{"formula": "Gd2SeCl4", "sg": "C2/c", "xc": "r2SCAN", "formation enthalpy [eV atom⁻¹]": -2.49}
{"formula": "ZrNiBN", "sg": "P4/nmm", "xc": "r2SCAN", "EFG Vzz (N) [×10²¹ V/m²]": -1.55, "asymmetry parameter of the electric field gradient at N": 0.00, "unsigned quadrupole coupling constant (QCC) of N [MHz]": 0.767, "highest N NQR frequency [MHz]": 0.575}
{"formula": "Zr2TiIr2In3", "sg": "Amm2", "xc": "r2SCAN", "ħω_p [eV]": 2.65, "r.m.s. Fermi speed [×10⁵ m/s]": 4.30, "λ × ρ0 [×10⁻¹⁶ Ω m²]": 32.2, "lowest Drude plasma frequency [eV]": 1.69, "Drude plasma energy (maximum over directions) [eV]": 3.84, "resistivity–mean free path product along the best axis [×10⁻¹⁶ Ω m²]": 16.3}
{"formula": "Y4N2S3", "sg": "Pnnm", "xc": "r2SCAN", "first-neighbor distance r(Y–N) [angstrom]": 2.23, "first-neighbor distance r(Y–S) [angstrom]": 2.79}
{"formula": "Cu15Zn4Ge", "sg": "P4/mmm", "xc": "r2SCAN", "4p-projected electron count per Ge site in the occupied bands": 3.5, "Ge 4p-band center vs. EF (occupied states) [eV]": -4.28}
{"formula": "Ca2La2N3", "sg": "C2/m", "xc": "r2SCAN", "C11 [GPa]": 152, "C12 [GPa]": 46.4, "C13 [GPa]": 33.2, "C22 [GPa]": 162, "C23 [GPa]": 38.2, "C33 [GPa]": 129}
{"formula": "YCuSnTe3", "sg": "Pnma", "xc": "HSE06", "calculated Eg [eV]": 1.24}
{"formula": "BiCuP2Se6", "sg": "R-3", "xc": "r²SCAN+rVV10", "Pugh's ductility index (B/G)": 1.88, "longitudinal speed of sound [km/s]": 3.02, "sound velocity vT (shear mode) [km/s]": 1.68, "average sound velocity [km/s]": 1.88, "Debye temperature (ΘD) [K]": 190, "amorphous limit of the lattice thermal conductivity [W m-1 K-1]": 0.41}